r2SCAN+rVV10 gives Tl$_5$AcTe$_4$ [C2/m, #12] an E$_{hull}$ of 47 meV/atom, a cohesive energy per atom of 3.26 eV/atom, a mass per unit volume of 8.12 g/cm3 and a ΔE$_f$ with SOC of -0.648 eV/atom.